Computed values

## intermetallic Au$_{4}$AgSn (C2/m)
DFT-PBEsol results
bulk modulus: 136 GPa